DFT results

| Crystal | Symmetry | Case | Method | Nearest-neighbour Ca–Se distance, charge state 0 [Å] | off-center displacement of Ca (charge state 0) [Å] | Nearest-neighbour Ca–Se distance, charge state -1 [Å] | off-center displacement of Ca (charge state -1) [Å] | Nearest-neighbour Ca–Se distance, charge state -2 [Å] | off-center displacement of Ca (charge state -2) [Å] |
|---|---|---|---|---|---|---|---|---|---|
| 2H-MoSe2 | P63/mmc | Ca on Mo's site | DD-RSH-CAM | 2.71 | 0.01 | 2.71 | 0.01 | 2.70 | 0.03 |